When PdBaSi (P2_13) is calculated with r2SCAN, the ρph(300 K) along the best-conducting direction (r2SCAN) is 38.87 μΩ cm. When ThBeC (P63/mmc) is calculated with r2SCAN, the ρph(300 K) along the best-conducting direction (r2SCAN) is 12.47 μΩ cm, the ratio of the largest to the smallest principal resistivity calculated with r2SCAN is 1.87, the phonon contribution to the resistivity at 77 K (Ziman formula, r2SCAN meta-GGA) is 1.82 μΩ cm, the temperature coefficient of resistivity (TCR) due to electron-phonon scattering at 300 K, calculated with r2SCAN is 0.42 % per K, the Drude relaxation time at 300 K is 28.0 fs and the Drude plasma frequency calculated with r2SCAN is 3.44 eV. When BiPtCa (F-43m) is calculated with r2SCAN, the ρph(300 K) along the best-conducting direction (r2SCAN) is 35.08 μΩ cm. We ran r2SCAN on rock-salt yttrium monophosphide and found that its ρph(300 K) along the best-conducting direction (r2SCAN) is 34.57 μΩ cm, its ratio of the largest to the smallest principal resistivity calculated with r2SCAN is 1, its phonon-limited electrical resistivity at 77 K from the Ziman formula is 2.63 μΩ cm, its temperature coefficient of resistivity (TCR) due to electron-phonon scattering at 300 K, calculated with r2SCAN is 0.41 % per K, its electron transport lifetime τtr at 300 K (Drude model, r2SCAN) is 49.6 fs and its Drude plasma frequency calculated with r2SCAN is 1.69 eV.